First-principles data

| compound | space group | case | method | remark | E(+3/+1) - E_VBM [eV] | rate of change with pressure of E_T − E_V for the (+3/+1) level [meV/GPa] | pressure coefficient of E_C − ε(+3/+1) [meV/GPa] |
|---|---|---|---|---|---|---|---|
| α-Al2O3 | R-3c | interstitial Al, in its lowest form at each charge | HSE06 hybrid DFT | not checked against measurements | 6.55 | 26 | 25 |